- C₂₁H₁₈O₇ (space group P1): r2SCAN+rVV10 44 component of the elastic stiffness tensor in Voigt notation 7.7 GPa, 55 component of the elastic stiffness tensor in Voigt notation 5.9 GPa, 66 component of the elastic stiffness tensor in Voigt notation 4.2 GPa, 14 component of the elastic stiffness tensor in Voigt notation 0.3 GPa, 15 component of the elastic stiffness tensor in Voigt notation -0.3 GPa, 16 component of the elastic stiffness tensor in Voigt notation -1.1 GPa
- Pt₁₂Ga₃Si (space group P4/mmm): r²SCAN occupation n_3p per Si atom 2.5, centroid of the occupied Si 3p PDOS (EF = 0) -5.68 eV
- FeCo₄Al₅ (space group P4/mmm): r²SCAN shear modulus 122 GPa, Young's modulus of elasticity 294 GPa, Poisson's ratio σ 0.20, density 6.10 g/cm^3, B 164 GPa, universal anisotropy 0.28
- beta-SbO₂: r²SCAN E_above_hull 0.0 meV per atom, E_coh per atom 4.24 eV per atom, density 6.61 g/cm^3, DFT+SOC formation energy -1.485 eV per atom [lab value: Sb2O4 (cervantite, Pna21): density = 6.64 g/cm³ (synthetic); Sb2O4 (orthorhombic, Pna21): formation enthalpy = -214 kcal/mol (298 K); Sb2O4 (phase not stated): cohesive energy = 4.1853 eV per atom (0 K)]
- Ba₂PdZn₄Ge₃ (space group P4̄m2): r²SCAN volume-specific absorption cross-section σ_abs/V of a small sphere in H₂O (400–700 nm) 12 μm²/μm³, volume-specific absorption cross-section σ_abs/V of a small sphere in H₂O (700–1350 nm) 6.2 μm²/μm³
- NiIrAsO₆ (space group P3̄1c): r2SCAN+U electric field gradient Vzz at Ni -0.71 ×10²¹ V/m², EFG asymmetry (Ni) 0.00, absolute value of eQV_zz/h at the nickel nucleus 2.76 MHz, Ni NQR frequency ν_NQR (highest line) 1.38 MHz, electric field gradient Vzz at As 2.74 ×10²¹ V/m², EFG asymmetry (As) 0.00
- K₃Mg₂PuCl₉ (space group P3̄m1): r2SCAN+U average Bader charge of K 0.90 e, average Bader charge of Mg 1.75 e, average Bader charge of Pu 1.57 e, average Bader charge of Cl -0.86 e
- Ca₅Cu₂Cd (space group I4/mcm): r²SCAN calculated E_gap 0.0 eV
- B₆Sb (space group R3̄m): r²SCAN E_above_hull 1 meV per atom, E_coh per atom 5.67 eV per atom, density 4.29 g/cm^3, DFT+SOC formation energy 0.002 eV per atom
- MoRu₆Al₅ (space group Immm): r²SCAN 44 component of the elastic stiffness tensor in Voigt notation 121 GPa, 55 component of the elastic stiffness tensor in Voigt notation 121 GPa, 66 component of the elastic stiffness tensor in Voigt notation 122 GPa
- Ca₈Au₂Bi (space group C2/m): r²SCAN electric field gradient Vzz at Bi 29.5 ×10²¹ V/m², EFG asymmetry (Bi) 0.70, absolute value of eQV_zz/h at the bismuth nucleus 301 MHz, Bi NQR frequency ν_NQR (highest line) 48.2 MHz
- Sc₃SbO₇ (space group C222₁): HSE06 calculated E_gap 5.2 eV
- Ta6NiRh (space group Pm-3): r²SCAN average Bader charge of Ta 0.49 e, average Bader charge of Ni -1.12 e, average Bader charge of Rh -1.82 e
- Ru₂WGa (space group Fm3̄m): r²SCAN volume-specific absorption cross-section σ_abs/V of a small sphere in H₂O (400–700 nm) 4.5 μm²/μm³, volume-specific absorption cross-section σ_abs/V of a small sphere in H₂O (700–1350 nm) 3.7 μm²/μm³
- Ga2Sn2S5 (space group Pna21): r²SCAN occupation n_3p per S atom 4.6, occupied S 3p band center relative to the valence band maximum -2.83 eV
- MgNi₂Zn (space group I4/mmm): r²SCAN imaginary dielectric function ε2 (interband only) at 3 eV 8.1, imaginary dielectric function ε2 (interband only) at 5 eV 5.9